Interstitial N in InGaZnO4 (space group P2/m) (Ga and Zn ordered in rows, charge 0, C1 but nearly Cs symmetry, local vibrational mode: the 2nd highest of 2, an asymmetric Ga-N-In stretch) was studied in HSE06 at r²SCAN's lattice (remark: its lab check passed, but had no case like this), where its harmonic wavenumber equals 748 cm^-1.
Within transition-state theory on rev-vdW-DF2//r²SCAN+rVV10, the reaction O-[C4H12NSi]* + RuCp2 → O-Ru(C5H5)* + [C4H12NSi]C5H5 (RuCp2 = bis(cyclopentadienyl)ruthenium) at a full inhibitor layer of bis(dimethylamino)dimethylsilane (bound by SiMe2(NMe2)2 + H* → SiC4H12N* + C2H7N; 0.7 per nm²) on model SiOCH: methylated a-SiO2, 2.8 Si-CH3 nm⁻², 1.4 OH nm⁻² (at a gas pressure of 10 Pa, in a 1.45 nm² simulation cell) (remark: not checked against measurements; a higher saddle may lie on the way; one patch of a glass that a learned potential made; the slab may have a lower form; with estimated vibrations) is found to have a log10 of the first-order rate constant for reaction of the adsorbed species, in s⁻¹, at 250 °C of -21.2.